Simulation summary

V₂O₅ (space group C2/m, #12) / r²SCAN / optical permittivity ε_opt 5.28; vs measured: V2O5 (Pmmn): electronic permittivity = 4
AuKSe (space group Cmcm, #63) / HSE06 / optical permittivity ε_opt 4.24 / wavenumber of the lowest optical phonon at the Γ point 18 cm⁻¹ / highest Γ-point phonon frequency including LO–TO splitting 241 cm⁻¹
ordered Rb₀.₅Na₀.₅MgF₃ (space group I4mm, #107) / r²SCAN / optical permittivity ε_opt 2.00 / wavenumber of the softest optical phonon -53 cm⁻¹ / highest Γ-point phonon frequency including LO–TO splitting 561 cm⁻¹
zircon-type ScAsO4 (space group I41/amd) / r²SCAN / optical permittivity ε_opt 3.84 / wavenumber of the lowest optical phonon at the Γ point 96 cm⁻¹ / highest Γ-point phonon frequency including LO–TO splitting 951 cm⁻¹
Na2PdTe2 (space group Cmc21) / r²SCAN / optical permittivity ε_opt 9.00 / wavenumber of the lowest optical phonon at the Γ point 18 cm⁻¹ / highest Γ-point phonon frequency including LO–TO splitting 203 cm⁻¹
CdLaLiSb₂ (space group P3m1, #156) / r²SCAN / optical permittivity ε_opt 13.83 / wavenumber of the lowest optical phonon at the Γ point 61 cm⁻¹ / highest Γ-point phonon frequency including LO–TO splitting 284 cm⁻¹
AlKF₄ (space group Cmcm, #63) / r²SCAN / optical permittivity ε_opt 1.90
Sb₂SiO₅ (space group C2/c, #15) / PBEsol / optical permittivity ε_opt 3.81 / wavenumber of the lowest optical phonon at the Γ point 25 cm⁻¹ / highest Γ-point phonon frequency including LO–TO splitting 1061 cm⁻¹ / average frequency ω_avg of the polar lattice vibrations 103 cm⁻¹